Simulation summary

Compound	Space group	Case	Method	Result
H₄Na₂Pt	#139	temperature: 600, bands: hse06, doping: 21	r2SCAN's bands fitted to HSE06's (without spin-orbit coupling)	band gap of the bands used, in HSE06, negative for an overlap 3.20 eV
InNSr	#129	wavelength: 633, thickness: 10	r2SCAN+rVV10, for the best-conducting or the mean polarisation	energy of the lowest plasmon for the best-conducting or the mean polarisation 10.77 eV; photon energy at which transitions between bands give an ε2 of 1 for the best-conducting or the mean polarisation 0.42 eV
BrSeSr	#14	-	DFT-r2SCAN	volume 30 Å³/atom
dipotassium sodium hexafluoroaluminate	#225	-	Boltzmann equation in r2SCAN	mean lattice thermal conductivity in r2SCAN at 300 K 1.87 W/(m K)
CaO₄PbSr₂	#42	-	DFT-r2SCAN	hole mass in the heaviest direction 5.506 mₑ; holes' distance to the next band at their edge 2.10 eV
CuSe₂Y	#156	-	DD-r2SCANH with spin-orbit coupling	excess of the least direct gap over the band gap by DD-r2SCANH 0.58 eV
NaSbTe₂	#166	temperature: 300, doping: 21	r2SCAN's bands with HSE06's correction to the gap (with spin-orbit coupling)	computed band gap with spin-orbit coupling, negative for an overlap 0.99 eV
AcInSr	#107	-	DFT-PBEsol	formation energy -0.3 eV/atom